SrBa₃Si₈ [P-3m1] | HSE06 hybrid DFT (remark: doubtful: it includes the strain energy of another functional's geometry) | E_mix (ref. BaSi₂ and SrSi₂, both P-3m1) 2.863 meV per atom